First-principles data

At the r²SCAN level, KAuO2 (#47) shows a total magnetic moment per atom of 0.00 μ_B/atom.
According to HSE, CuGeSi3As3 (R3m) has a calculated bandgap energy of 0.00 eV.
According to r²SCAN, Ca3Ta2Nb4O12 (#25) has a ρ of 6.59 g cm⁻³, an energy relative to the most stable decomposition products of 16 meV/atom and an E_coh per atom of 6.82 eV atom⁻¹.
At the r²SCAN+rVV10 level, Ca2Ge3Cl2F12 (#1) shows a formation enthalpy of -2.92 eV atom⁻¹.
According to r²SCAN+U+rVV10, CuTiF6 (#13) has a total magnetic moment per atom of 0.00 μ_B/atom.
According to r²SCAN, Y6FeSb2 (#189) has a B_0 of 61 GPa.
According to r²SCAN+rVV10, CuCrS2 (#186) has a formation enthalpy of -0.75 eV atom⁻¹.
According to r²SCAN+rVV10, BaCeP2 (#227) has a total magnetic moment per atom of 0.00 μ_B/atom.
At the r²SCAN level, RbNaMgSb (#129) shows a formation enthalpy of -0.53 eV atom⁻¹.
At the HSE level, CsInSb4 (#5) shows a calculated bandgap energy of 1.55 eV.
According to Meep, on r²SCAN+rVV10, HfPtBi (#216) has a dense-line contrast of the mask of 91.6 % and a best focus (BF) difference between two pitches on the photomask of 8.0 nm.
At the r²SCAN level, ReRu3Si4 (#229) shows a ρ(300 K) for 8 nm × 8 nm wire from r2SCAN of 22.3 uOhm cm.
According to DD-RSH-CAM with spin-orbit coupling, KNaCuAsO4 (#82) has a calculated smallest vertical gap relative to the band gap E_g, both from DD-RSH-CAM of 0.15 eV.
At the r²SCAN level, LiCa2NiH6 (#225) shows a maximum local magnetic moment of 0.51 μ_B, a μ_0M_s of 0.00 T, a magnitude of the spin polarisation P at the Fermi energy of 0.00 % and a lowest energy among non-FM spin configurations, referenced to FM of -25.3 meV per magnetic atom.
According to r²SCAN+rVV10, SiS2F12 (#147) has a volume of 13.5 Å3/atom.
At the HSE level, RbAsOF2 (P212121) shows a calculated bandgap energy of 5.23 eV.